formula	symmetry	system	method	remark	surface energy σ [J/m²]
AgSn2Sb	R-3m	(11-20) surface, 8.4 Å film	HSE06	doubtful: it includes the strain energy of another functional's geometry	0.38
MnFe3PtPd	Pmm2	(110) surface, 8.5 Å film	PBEsol	doubtful	2.36
Li2PbGeSe4	I-42m	(100) surface, 6.8 Å film	optB86b-vdW	doubtful: it includes the strain energy of another functional's geometry	0.45
(11-20) AgIn3La2 surface	P3m1, #156	4.9 Å film	LDA	doubtful: it includes the strain energy of another functional's geometry	1.14
MgCd3STe3	R3m	(11-20) surface, 11.2 Å film	LDA	doubtful: it includes the strain energy of another functional's geometry	0.39
(010) Ca5O6Zn surface	C2/m, #12	5.0 Å film	r2SCAN	-	1.72
(100) InLa4Te3 surface	I4/mmm, #139	6.4 Å film	r2SCAN	-	0.53
(11-20) BrHSSr surface	P63mc, #186	9.3 Å film	HSE06	doubtful: it includes the strain energy of another functional's geometry	0.29
(100) Au2CuIn surface	I4/mmm, #139	8.3 Å film	PET-OMAD-S (machine-learned potential)	-	0.97
(11-20) As2CuPdSr2 surface	P-6m2, #187	4.2 Å film	HSEsol	doubtful: it includes the strain energy of another functional's geometry	0.99
(11-20) Ga2Pd2ScY surface	P-3m1, #164	8.8 Å film	PBEsol	-	1.66
(10-10) AuIn2La3Mg3 surface	P-62m, #189	19.9 Å film	HSE06	doubtful: it includes the strain energy of another functional's geometry	1.07